First-principles data

## amorphous TeO2, Ge on Te's site
hybrid DFT (HSE06) results
remark: this method missed its lab check; a learned potential made the glass; only 2 of 6 sites gave a value
σ of the vertical level E − EV over sites, q = -1 → 0: 0.34 eV
σ of the vertical level E − EV over sites, q = -1 → -2: 0.25 eV
σ of the vertical level E − EV over sites, q = -2 → -1: 0.06 eV